DFT results

At the r2SCAN level, tetragonal Al3 In1 P2 Sb2 in P-4m2 (in the unit cell of InGa3P2Sb2) (remark: without LO-TO splitting) shows a highest phonon wavenumber at q = 0 (without LO–TO splitting) of 394 cm^-1.

At the PBEsol level, In2AlP2As in Cm (at 1.5 GPa) (remark: without LO-TO splitting) shows a highest phonon wavenumber at q = 0 (without LO–TO splitting) of 414 cm^-1.

At the PBEsol level, cubic Ir1 P1 S1 in P213 (+2.4% strain applied along the [001] axis) (remark: without LO-TO splitting) shows a highest phonon wavenumber at q = 0 (without LO–TO splitting) of 464 cm^-1.

At the PBEsol level, tetragonal Ti4 Zn1 in I4/mmm (under biaxial strain of +2.4% in the (100) plane, other dimensions fixed) (remark: without LO-TO splitting) shows a highest phonon wavenumber at q = 0 (without LO–TO splitting) of 232 cm^-1.

At the r²SCAN+D3(BJ) level, LaGaO3 in P63/mmc (remark: without LO-TO splitting) shows a highest phonon wavenumber at q = 0 (without LO–TO splitting) of 765 cm^-1.

At the PBEsol level, trigonal Hf1 Ni2 P2 in P-3m1 (remark: without LO-TO splitting) shows a highest phonon wavenumber at q = 0 (without LO–TO splitting) of 388 cm^-1.

According to MACE-MPA-0 (machine-learned potential), rhombohedral C1 Ge1 Si8 in R3m (remark: without LO-TO splitting) has a highest phonon wavenumber at q = 0 (without LO–TO splitting) of 631 cm^-1.

According to r2SCAN, Ti6O in P-31m (remark: without LO-TO splitting) has a highest phonon wavenumber at q = 0 (without LO–TO splitting) of 503 cm^-1.